Formula  Space group  Theory  Result
monoclinic Cd₂FeO₄  C2/c, No. 15  r2SCAN+U  highest magnetic moment on any atom 3.33 Bohr magnetons; magnetization 0.00 T; E(lowest non-FM order) − E(FM) -31.1 meV per magnetic atom
tetragonal Sr₃Mo₂O₅N₂  I4/mmm, No. 139  r²SCAN  mass density 5.68 g cm⁻³; decomposition energy ΔEd (compound minus competing phases) 52 meV per atom; E_coh 5.55 eV atom⁻¹; total density of states (TDOS) at EF 0.28 per eV per atom
K2Ni3S4  Fddd  r²SCAN  E_f -0.87 eV atom⁻¹
monoclinic FeSiO₃(OH)  Pm, No. 6  r²SCAN  V/N 8.1 Å³ per atom
Ba2PdCl2  P-3m1  PBE  mass density 4.33 g cm⁻³; decomposition energy ΔEd (compound minus competing phases) 126 meV per atom; E_coh 3.75 eV atom⁻¹
CdZn(CO3)2  R-3  r²SCAN  calculated bandgap energy 3.96 eV
Ti3FeCo2  P4/mmm  r²SCAN  E_f -0.35 eV atom⁻¹
TlLuS2  R-3m  HSE06+D3  calculated minimum vertical gap between the valence and conduction bands 3.19 eV; calculated band gap including spin-orbit coupling 1.55 eV; mass density 7.65 g cm⁻³; decomposition energy ΔEd (compound minus competing phases) -41 meV per atom